First-principles data

harmonic transition-state theory on optB88-vdW//rev-vdW-DF2 gives the elementary step CHCHCHCHC* + * → CHCCHCHC* + H* on Ru(101̄1) (remark: the same calculation in rev-vdW-DF2 missed its lab check on barriers; the saddle is mainly another motion than the bond's breaking) a lg(k_fwd/s⁻¹) at 200 °C of 4.9, a lg(k_fwd/s⁻¹) at 300 °C of 6.3, a lg(k_fwd/s⁻¹) at 400 °C of 7.3 and a log10 kb (s⁻¹ per site, unit coverages) at 300 °C of 4.6.

harmonic transition-state theory on RPBE//rev-vdW-DF2 predicts that the reaction Mo(C6H6)(CO)3* → Mo(cyclo[CCHCHCHCHCH])(CO)3* + H* on Mo(110) (remark: it probably has a faster way to split) has a lg(k_fwd/s⁻¹) at 200 °C of 4.4, a lg(k_fwd/s⁻¹) at 300 °C of 6.2, a lg(k_fwd/s⁻¹) at 400 °C of 7.5, a log10 kb (s⁻¹ per site, unit coverages) at 300 °C of 3.1 and a log10 of the reaction probability per gas-surface collision at 300 °C of 0.0.